Computed values

## bare Mo(110), S atom (bonded to 4 Mo of the surface) of reacted SF4 (split into S (on Mo) and 4 × F (on Mo)), coverage 0.89 per nm²
r2SCAN+rVV10 results
remark: other products may be lower
shortest S–Mo bond length to the surface: 2.38 Å
length of the longest bond from sulfur to surface molybdenum: 2.75 Å
height above the topmost non-hydrogen atom of the adsorbate-free surface: 1.7 Å